| Compound | Case | Functional | Remark | Core-level As 3d binding-energy shift (relative to the perfect crystal) [eV] |
|---|---|---|---|---|
| GaAs (gallium arsenide) | Sn-on-As substitution, charge -1, atom: As with 4 Ga at 2.43 to 2.46 Å, 4.1 Å from the defect | PBEsol ΔSCF on r2SCAN geometries | such values missed their lab check; one k-point can split like atoms by about 0.3 eV | -0.26 |